Simulation summary

Calculations on an isolated pair of neutral Mg and K atoms (lowest electronic state found, the interaction energy over the bare nuclei's repulsion) with scalar-relativistic r2SCAN (remark: not checked against measurements) yield a Coulomb screening function at an internuclear distance of 1.5 Å of 0.00593, a Coulomb screening function at an internuclear distance of 1.6 Å of 0.00469, a Coulomb screening function at an internuclear distance of 1.8 Å of 0.00312, a Coulomb screening function at an internuclear distance of 2 Å of 0.00221, a Coulomb screening function at an internuclear distance of 2.2 Å of 0.00160 and a Coulomb screening function at an internuclear distance of 2.4 Å of 0.00116. Calculations on an isolated neutral O–As atom pair (lowest electronic state found, the interaction energy over the bare nuclei's repulsion) with scalar-relativistic r2SCAN (remark: not checked against measurements) yield a Coulomb screening function at an internuclear distance of 0.15 Å of 0.351, a Coulomb screening function at an internuclear distance of 0.2 Å of 0.268, a Coulomb screening function at an internuclear distance of 0.25 Å of 0.213, a Coulomb screening function at an internuclear distance of 0.3 Å of 0.172, a Coulomb screening function at an internuclear distance of 0.35 Å of 0.136 and a Coulomb screening function at an internuclear distance of 0.4 Å of 0.108. Calculations on an isolated neutral Si–Cu atom pair (lowest electronic state found, the interaction energy over the bare nuclei's repulsion) with scalar-relativistic r2SCAN (remark: not checked against measurements) yield a Coulomb screening function at an internuclear distance of 1.8 Å of -0.000467 and a Coulomb screening function at an internuclear distance of 2 Å of -0.000845. Calculations on an isolated neutral Y–Ag atom pair (lowest electronic state found, the interaction energy over the bare nuclei's repulsion) with scalar-relativistic r2SCAN (remark: not checked against measurements) yield a Coulomb screening function at an internuclear distance of 2.2 Å of -2.99e-05 and a Coulomb screening function at an internuclear distance of 2.4 Å of -0.000119. Calculations on an isolated neutral Se–Cd atom pair (lowest electronic state found, the interaction energy over the bare nuclei's repulsion) with scalar-relativistic r2SCAN (remark: not checked against measurements) yield a Coulomb screening function at an internuclear distance of 0.7 Å of 0.0235, a Coulomb screening function at an internuclear distance of 0.8 Å of 0.0166, a Coulomb screening function at an internuclear distance of 0.9 Å of 0.0114, a Coulomb screening function at an internuclear distance of 1 Å of 0.00774, a Coulomb screening function at an internuclear distance of 1.1 Å of 0.00528 and a Coulomb screening function at an internuclear distance of 1.2 Å of 0.00363. With scalar-relativistic r2SCAN, we obtain for an isolated pair of neutral He and Cr atoms (lowest electronic state found, the interaction energy over the bare nuclei's repulsion) (remark: not checked against measurements) a Coulomb screening function at an internuclear distance of 0.05 Å of 0.699, a Coulomb screening function at an internuclear distance of 0.07 Å of 0.621, a Coulomb screening function at an internuclear distance of 0.1 Å of 0.526, a Coulomb screening function at an internuclear distance of 0.125 Å of 0.464, a Coulomb screening function at an internuclear distance of 0.15 Å of 0.414 and a Coulomb screening function at an internuclear distance of 0.2 Å of 0.334. Calculations on an isolated neutral P–In atom pair (lowest electronic state found, the interaction energy over the bare nuclei's repulsion) with scalar-relativistic r2SCAN (remark: not checked against measurements) yield a Coulomb screening function at an internuclear distance of 1.2 Å of 0.00530, a Coulomb screening function at an internuclear distance of 1.3 Å of 0.00378, a Coulomb screening function at an internuclear distance of 1.4 Å of 0.00265, a Coulomb screening function at an internuclear distance of 1.5 Å of 0.00180, a Coulomb screening function at an internuclear distance of 1.6 Å of 0.00117 and a Coulomb screening function at an internuclear distance of 1.8 Å of 0.000355. With scalar-relativistic r2SCAN, we obtain for an isolated pair of neutral Sr and Os atoms (lowest electronic state found, the interaction energy over the bare nuclei's repulsion) (remark: not checked against measurements; lacks spin-orbit coupling, which matters here) a Coulomb screening function at an internuclear distance of 1.8 Å of 0.000125, a Coulomb screening function at an internuclear distance of 2 Å of -1.64e-05 and a Coulomb screening function at an internuclear distance of 2.2 Å of -7.29e-05. With scalar-relativistic r2SCAN, we obtain for an isolated neutral Cs–Ir atom pair (lowest electronic state found, the interaction energy over the bare nuclei's repulsion) (remark: not checked against measurements; lacks spin-orbit coupling, which matters here) a Coulomb screening function at an internuclear distance of 2 Å of 2.11e-05, a Coulomb screening function at an internuclear distance of 2.2 Å of -4.13e-05 and a Coulomb screening function at an internuclear distance of 2.4 Å of -7.52e-05. With scalar-relativistic r2SCAN, we obtain for an isolated neutral Cr–Fe atom pair (lowest electronic state found, the interaction energy over the bare nuclei's repulsion) (remark: not checked against measurements) a Coulomb screening function at an internuclear distance of 0.2 Å of 0.255, a Coulomb screening function at an internuclear distance of 0.25 Å of 0.193, a Coulomb screening function at an internuclear distance of 0.3 Å of 0.148, a Coulomb screening function at an internuclear distance of 0.35 Å of 0.117, a Coulomb screening function at an internuclear distance of 0.4 Å of 0.0943 and a Coulomb screening function at an internuclear distance of 0.45 Å of 0.0769. With scalar-relativistic r2SCAN, we obtain for an isolated pair of neutral Cl and Co atoms (lowest electronic state found, the interaction energy over the bare nuclei's repulsion) (remark: not checked against measurements; r2SCAN's free Co atom has a configuration that isn't the lowest in CCSD(T)) a Coulomb screening function at an internuclear distance of 1.4 Å of 0.00131, a Coulomb screening function at an internuclear distance of 1.5 Å of 0.000492, a Coulomb screening function at an internuclear distance of 1.6 Å of -0.000128 and a Coulomb screening function at an internuclear distance of 1.8 Å of -0.000864. Calculations on an isolated neutral Ru–Tl atom pair (lowest electronic state found, the interaction energy over the bare nuclei's repulsion) with scalar-relativistic r2SCAN (remark: not checked against measurements) yield a Coulomb screening function at an internuclear distance of 0.4 Å of 0.0626, a Coulomb screening function at an internuclear distance of 0.45 Å of 0.0491, a Coulomb screening function at an internuclear distance of 0.5 Å of 0.0391, a Coulomb screening function at an internuclear distance of 0.6 Å of 0.0259, a Coulomb screening function at an internuclear distance of 0.7 Å of 0.0175 and a Coulomb screening function at an internuclear distance of 0.8 Å of 0.0118. With scalar-relativistic r2SCAN, we obtain for an isolated neutral Ni–Ta atom pair (lowest electronic state found, the interaction energy over the bare nuclei's repulsion) (remark: not checked against measurements; lacks spin-orbit coupling, which matters here) a Coulomb screening function at an internuclear distance of 1.6 Å of 0.000142, a Coulomb screening function at an internuclear distance of 1.8 Å of -8.51e-05 and a Coulomb screening function at an internuclear distance of 2 Å of -0.000180. With scalar-relativistic r2SCAN, we obtain for an isolated neutral Pd–Ta atom pair (lowest electronic state found, the interaction energy over the bare nuclei's repulsion) (remark: not checked against measurements; lacks spin-orbit coupling, which matters here) a Coulomb screening function at an internuclear distance of 1.8 Å of 1.83e-05, a Coulomb screening function at an internuclear distance of 2 Å of -9.99e-05 and a Coulomb screening function at an internuclear distance of 2.2 Å of -0.000147. With scalar-relativistic r2SCAN, we obtain for an isolated neutral Na–Rh atom pair (lowest electronic state found, the interaction energy over the bare nuclei's repulsion) (remark: not checked against measurements) a Coulomb screening function at an internuclear distance of 1.1 Å of 0.00791, a Coulomb screening function at an internuclear distance of 1.2 Å of 0.00541, a Coulomb screening function at an internuclear distance of 1.3 Å of 0.00368, a Coulomb screening function at an internuclear distance of 1.4 Å of 0.00251, a Coulomb screening function at an internuclear distance of 1.5 Å of 0.00173 and a Coulomb screening function at an internuclear distance of 1.6 Å of 0.00121. Calculations on an isolated neutral Cl–V atom pair (lowest electronic state found, the interaction energy over the bare nuclei's repulsion) with scalar-relativistic r2SCAN (remark: not checked against measurements; r2SCAN's free V atom has a configuration that isn't the lowest in CCSD(T)) yield a Coulomb screening function at an internuclear distance of 1.4 Å of 0.00261, a Coulomb screening function at an internuclear distance of 1.5 Å of 0.00140, a Coulomb screening function at an internuclear distance of 1.6 Å of 0.000440, a Coulomb screening function at an internuclear distance of 1.8 Å of -0.000815 and a Coulomb screening function at an internuclear distance of 2 Å of -0.00146. With scalar-relativistic r2SCAN, we obtain for an isolated neutral V–W atom pair (lowest electronic state found, the interaction energy over the bare nuclei's repulsion) (remark: not checked against measurements) a Coulomb screening function at an internuclear distance of 0.3 Å of 0.116, a Coulomb screening function at an internuclear distance of 0.35 Å of 0.0902, a Coulomb screening function at an internuclear distance of 0.4 Å of 0.0702, a Coulomb screening function at an internuclear distance of 0.45 Å of 0.0550, a Coulomb screening function at an internuclear distance of 0.5 Å of 0.0437 and a Coulomb screening function at an internuclear distance of 0.6 Å of 0.0284. Calculations on an isolated neutral Ne–W atom pair (lowest electronic state found, the interaction energy over the bare nuclei's repulsion) with scalar-relativistic r2SCAN (remark: not checked against measurements) yield a Coulomb screening function at an internuclear distance of 0.25 Å of 0.166, a Coulomb screening function at an internuclear distance of 0.3 Å of 0.128, a Coulomb screening function at an internuclear distance of 0.35 Å of 0.0990, a Coulomb screening function at an internuclear distance of 0.4 Å of 0.0781, a Coulomb screening function at an internuclear distance of 0.45 Å of 0.0626 and a Coulomb screening function at an internuclear distance of 0.5 Å of 0.0506. With scalar-relativistic r2SCAN, we obtain for a neutral Cs atom interacting with a second neutral Cs atom in vacuum (lowest electronic state found, the interaction energy over the bare nuclei's repulsion) (remark: not checked against measurements) a Coulomb screening function at an internuclear distance of 2.4 Å of 0.000282, a Coulomb screening function at an internuclear distance of 2.6 Å of 0.000174, a Coulomb screening function at an internuclear distance of 2.8 Å of 0.000109, a Coulomb screening function at an internuclear distance of 3 Å of 6.98e-05, a Coulomb screening function at an internuclear distance of 3.25 Å of 3.95e-05 and a Coulomb screening function at an internuclear distance of 3.5 Å of 1.87e-05. With scalar-relativistic r2SCAN, we obtain for an isolated neutral Mn–Bi atom pair (lowest electronic state found, the interaction energy over the bare nuclei's repulsion) (remark: not checked against measurements; lacks spin-orbit coupling, which matters here) a Coulomb screening function at an internuclear distance of 1 Å of 0.00666, a Coulomb screening function at an internuclear distance of 1.1 Å of 0.00484, a Coulomb screening function at an internuclear distance of 1.2 Å of 0.00349, a Coulomb screening function at an internuclear distance of 1.3 Å of 0.00251, a Coulomb screening function at an internuclear distance of 1.4 Å of 0.00179 and a Coulomb screening function at an internuclear distance of 1.5 Å of 0.00125. With scalar-relativistic r2SCAN, we obtain for an isolated neutral K–Se atom pair (lowest electronic state found, the interaction energy over the bare nuclei's repulsion) (remark: not checked against measurements) a Coulomb screening function at an internuclear distance of 1.1 Å of 0.00931, a Coulomb screening function at an internuclear distance of 1.2 Å of 0.00668, a Coulomb screening function at an internuclear distance of 1.3 Å of 0.00482, a Coulomb screening function at an internuclear distance of 1.4 Å of 0.00351, a Coulomb screening function at an internuclear distance of 1.5 Å of 0.00258 and a Coulomb screening function at an internuclear distance of 1.6 Å of 0.00186. Calculations on an isolated pair of neutral Cl and Tc atoms (lowest electronic state found, the interaction energy over the bare nuclei's repulsion) with scalar-relativistic r2SCAN (remark: not checked against measurements; r2SCAN's free Tc atom has a configuration that isn't the lowest in CCSD(T)) yield a Coulomb screening function at an internuclear distance of 0.9 Å of 0.0152, a Coulomb screening function at an internuclear distance of 1 Å of 0.0104, a Coulomb screening function at an internuclear distance of 1.1 Å of 0.00721, a Coulomb screening function at an internuclear distance of 1.2 Å of 0.00497, a Coulomb screening function at an internuclear distance of 1.3 Å of 0.00336 and a Coulomb screening function at an internuclear distance of 1.4 Å of 0.00219. With scalar-relativistic r2SCAN, we obtain for an isolated pair of neutral Cu and Mo atoms (lowest electronic state found, the interaction energy over the bare nuclei's repulsion) (remark: not checked against measurements) a Coulomb screening function at an internuclear distance of 0.7 Å of 0.0223, a Coulomb screening function at an internuclear distance of 0.8 Å of 0.0146, a Coulomb screening function at an internuclear distance of 0.9 Å of 0.00985, a Coulomb screening function at an internuclear distance of 1 Å of 0.00675, a Coulomb screening function at an internuclear distance of 1.1 Å of 0.00464 and a Coulomb screening function at an internuclear distance of 1.2 Å of 0.00318. Calculations on an isolated pair of neutral Na atoms (lowest electronic state found, the interaction energy over the bare nuclei's repulsion) with scalar-relativistic r2SCAN (remark: not checked against measurements) yield a Coulomb screening function at an internuclear distance of 2.4 Å of -0.000255 and a Coulomb screening function at an internuclear distance of 2.6 Å of -0.000598. With scalar-relativistic r2SCAN, we obtain for an isolated neutral H–Ge atom pair (lowest electronic state found, the interaction energy over the bare nuclei's repulsion) (remark: not checked against measurements) a Coulomb screening function at an internuclear distance of 0.25 Å of 0.229, a Coulomb screening function at an internuclear distance of 0.3 Å of 0.178, a Coulomb screening function at an internuclear distance of 0.35 Å of 0.141, a Coulomb screening function at an internuclear distance of 0.4 Å of 0.114, a Coulomb screening function at an internuclear distance of 0.45 Å of 0.0940 and a Coulomb screening function at an internuclear distance of 0.5 Å of 0.0786. Calculations on an isolated neutral P–S atom pair (lowest electronic state found, the interaction energy over the bare nuclei's repulsion) with scalar-relativistic r2SCAN (remark: not checked against measurements) yield a Coulomb screening function at an internuclear distance of 1.5 Å of 0.000279, a Coulomb screening function at an internuclear distance of 1.6 Å of -0.000997 and a Coulomb screening function at an internuclear distance of 1.8 Å of -0.00229. With scalar-relativistic r2SCAN, we obtain for an isolated neutral Ar–Zn atom pair (lowest electronic state found, the interaction energy over the bare nuclei's repulsion) (remark: not checked against measurements) a Coulomb screening function at an internuclear distance of 3 Å of 4.93e-05, a Coulomb screening function at an internuclear distance of 3.25 Å of 2.34e-05 and a Coulomb screening function at an internuclear distance of 3.5 Å of 9.69e-06. With scalar-relativistic r2SCAN, we obtain for an isolated pair of neutral Ne and Nb atoms (lowest electronic state found, the interaction energy over the bare nuclei's repulsion) (remark: not checked against measurements) a Coulomb screening function at an internuclear distance of 0.2 Å of 0.265, a Coulomb screening function at an internuclear distance of 0.25 Å of 0.206, a Coulomb screening function at an internuclear distance of 0.3 Å of 0.162, a Coulomb screening function at an internuclear distance of 0.35 Å of 0.128, a Coulomb screening function at an internuclear distance of 0.4 Å of 0.104 and a Coulomb screening function at an internuclear distance of 0.45 Å of 0.0860. With scalar-relativistic r2SCAN, we obtain for an isolated pair of neutral Li and Si atoms (lowest electronic state found, the interaction energy over the bare nuclei's repulsion) (remark: not checked against measurements) a Coulomb screening function at an internuclear distance of 0.6 Å of 0.0900, a Coulomb screening function at an internuclear distance of 0.7 Å of 0.0636, a Coulomb screening function at an internuclear distance of 0.8 Å of 0.0461, a Coulomb screening function at an internuclear distance of 0.9 Å of 0.0345, a Coulomb screening function at an internuclear distance of 1 Å of 0.0267 and a Coulomb screening function at an internuclear distance of 1.1 Å of 0.0210. With scalar-relativistic r2SCAN, we obtain for an isolated neutral He–Au atom pair (lowest electronic state found, the interaction energy over the bare nuclei's repulsion) (remark: not checked against measurements) a Coulomb screening function at an internuclear distance of 0.8 Å of 0.0182, a Coulomb screening function at an internuclear distance of 0.9 Å of 0.0125, a Coulomb screening function at an internuclear distance of 1 Å of 0.00857, a Coulomb screening function at an internuclear distance of 1.1 Å of 0.00583, a Coulomb screening function at an internuclear distance of 1.2 Å of 0.00397 and a Coulomb screening function at an internuclear distance of 1.3 Å of 0.00273. With scalar-relativistic r2SCAN, we obtain for an isolated pair of neutral Kr and Zr atoms (lowest electronic state found, the interaction energy over the bare nuclei's repulsion) (remark: not checked against measurements) a Coulomb screening function at an internuclear distance of 0.3 Å of 0.131, a Coulomb screening function at an internuclear distance of 0.35 Å of 0.102, a Coulomb screening function at an internuclear distance of 0.4 Å of 0.0816, a Coulomb screening function at an internuclear distance of 0.45 Å of 0.0669, a Coulomb screening function at an internuclear distance of 0.5 Å of 0.0542 and a Coulomb screening function at an internuclear distance of 0.6 Å of 0.0349. With scalar-relativistic r2SCAN, we obtain for an isolated neutral He–B atom pair (lowest electronic state found, the interaction energy over the bare nuclei's repulsion) (remark: not checked against measurements) a Coulomb screening function at an internuclear distance of 1.2 Å of 0.0175, a Coulomb screening function at an internuclear distance of 1.3 Å of 0.0148, a Coulomb screening function at an internuclear distance of 1.4 Å of 0.0126, a Coulomb screening function at an internuclear distance of 1.5 Å of 0.0106, a Coulomb screening function at an internuclear distance of 1.6 Å of 0.00880 and a Coulomb screening function at an internuclear distance of 1.8 Å of 0.00584.